Calculated properties

amorphous SiO2 with 4.1 OH per nm², reaction O-H* + O-Pd(hfac)* → (O)2Pd* + Hhfac (later ligand exchange; following O-H* + Pd(hfac)2 → O-Pd(hfac)* + Hhfac; the grafted Pd is bonded to one O and one OH of the surface), 1.45 nm² cell by r2SCAN+rVV10 (remark: one patch of a glass that a learned potential made; charges from the smooth valence density) => effective Bader charge at the TS geometry of the H atom taking part in the reaction 0.71 e, effective Bader charge at the TS geometry of the Pd atom taking part in the reaction 0.98 e